First-principles data

formula & space group & system & functional & remark & result \\
\hline
AgGa3As2Te2 & P-4m2 & (001) surface & r2SCAN+rVV10 & - & ionization potential (IP) 4.5 eV \\
Ca$_{8}$PdAu$_{4}$ & R$\bar{3}$m & - & r2SCAN & - & density 4.93 g/cm³; E$_{hull}$ (compound itself excluded from the hull) 136 meV per atom; energy of cohesion 3.21 eV/atom; Fermi-level density of states 0.74 per eV per atom \\
Hg$_{2}$WO$_{4}$ (mercurous tungstate) & C2/c & - & r2SCAN+U & - & net magnetic moment μ 0.0 Bohr magnetons per atom \\
Ra$_{4}$Hf$_{3}$TiO$_{12}$ & P4/mmm & - & r2SCAN & - & density 9.55 g/cm³; E$_{hull}$ (compound itself excluded from the hull) 13 meV per atom; energy of cohesion 6.67 eV/atom \\
KBaGdMo$_{3}$O$_{12}$ & Cc & - & r2SCAN+U & - & density 4.95 g/cm³; E$_{hull}$ (compound itself excluded from the hull) 0 meV per atom \\
BaMnPF & P4/nmm & gap: HSE06, wavelength: 248, thickness: 500 & r2SCAN with independent particles and HSE06's gap & - & difference in optical absorption threshold between polarizations 0.48 eV; α at λ = 248 nm 49.74 per μm; theoretical maximum solar cell efficiency for a film 500 nm thick 24.4 %; ion-clamped dielectric constant within the independent-particle approximation (IPA) 6.55 \\
Li2SrAl2Sn2 & R-3m & (10-14) surface & r2SCAN & - & surface formation energy 0.6 J m-2 \\
Hf$_{2}$SnSb$_{3}$ & P2$_{1}$/m & - & r2SCAN+rVV10 & - & net magnetic moment μ 0.0 Bohr magnetons per atom \\
B3 magnesium telluride & - & - & a calculation of effective masses (r2SCAN on HSE06's structure, without spin-orbit coupling) & - & splitting between the spin-up and spin-down conduction band minima 0.00 eV; splitting between the lowest and next conduction bands at the conduction band minimum 2.91 eV; smallest energy separation to the next band among states near the valence band maximum 0.00 eV; minimum eigenvalue of the hole effective-mass tensor 0.98 m_e; effective hole mass m$_{h}$* along the direction of largest mass 0.98 m_e; energy separation between the VBM and the opposite-spin valence band edge 0.00 eV \\
Y$_{3}$PtAl$_{3}$Ge$_{2}$ & P$\bar{6}$2m & - & r2SCAN & - & r2SCAN square-wire resistivity ρ (w = 8 nm, T = 300 K) 91.4 μΩ cm \\
Al4SiC4 & P63mc & - & Boltzmann equation in r2SCAN+rVV10 & - & fraction of the phonon thermal conductivity carried by interband tunneling at room temperature (r2SCAN BTE) 1.09 %; ratio of maximum to minimum directional lattice thermal conductivity at room temperature from the Boltzmann transport equation with the r2SCAN functional 1.62; lowest directional κ$_{L}$ at room temperature (r2SCAN, phonon BTE) 20.79 W m⁻¹ K⁻¹; r2SCAN Boltzmann-equation mean phonon linewidth relative to frequency at room temperature 0.87 %; r²SCAN+rVV10 κ$_{l}$,avg at room temperature 29.3 W m⁻¹ K⁻¹ \\
Bi$_{12}$OsO$_{20}$ & I23 & - & r2SCAN & - & formation energy from the elements -1.2 eV/atom \\
Cs$_{2}$HgI$_{4}$ (cesium tetraiodomercurate) & P2$_{1}$/m & - & r2SCAN+rVV10 & - & shear modulus μ 4 GPa; tensile modulus 11 GPa \\
LaMnN$_{3}$ & C2/m & - & r2SCAN & - & computed bandgap energy 1.0 eV \\
Ti8O13 & P-1 & carriers: holes & HSE06 with spin-orbit coupling where it matters, averaged at 300 K, over all directions & without spin-orbit coupling & HSE06 mean hole effective mass m$_{h}$* 3.67 m_e \\
Bi$_{24}$Ta$_{2}$O$_{41}$ & P222 & - & r2SCAN & - & net magnetic moment μ 0.0 Bohr magnetons per atom \\
Y2N & R-3m & - & r2SCAN with the coupling to phonons & - & electronic heat capacity coefficient calculated with r2SCAN, after any correction for spin-orbit interaction 6.82 mJ/(mol K²) \\
monoclinic Cu$_{6}$Sn$_{5}$ & - & (11$\bar{1}$)-oriented surface & r2SCAN & - & E$_{vac}$ − E$_{F}$ 4.4 eV \\
Al$_{2}$Ir$_{2}$O$_{7}$ & I$\bar{4}$m2 & - & r2SCAN & - & formation energy from the elements -1.6 eV/atom \\
Pb$_{2}$YSbO$_{6}$ & C2/c & - & Meep, on r2SCAN with the gap of HSE06 & - & metalens zone efficiency at 633 nm 43.3 % \\
Sc$_{4}$Ni$_{4}$Ge$_{7}$ & I4/mmm & - & r2SCAN & - & net magnetic moment μ 0.0 Bohr magnetons per atom \\
Bi$_{2}$NiMnO$_{6}$ (bismuth nickel manganese oxide) & C2/c & - & r2SCAN+U, with PBEsol+U's ε∞ & - & wavenumber of the highest vibrational mode at the Brillouin zone center with TO–LO splitting 639 cm^-1; largest principal refractive index 2.99 \\
Mg2Si & Fm-3m & - & a photodiode's simulation (drift-diffusion, with HSE06's gap and carriers and r2SCAN's spectrum) & - & product of 3 dB bandwidth and QE 0.00 GHz \\
Ti$_{3}$GeO$_{8}$ & Cmmm & - & an optimally tuned hybrid (PBE-based) & - & tuned fraction of short-range exact exchange 20.2 %; spread of the WF selected for tuning 1.11 Å² \\